Computed values

PBEsol run on diffusion of the pair of substitutional Sb and a vacancy on Si sites along the (211) twin boundary in C11b WSi2 (remark: not checked against measurements) finished: E_segr vs the same defect in bulk WSi2 (<0 = bound) = -1.55 eV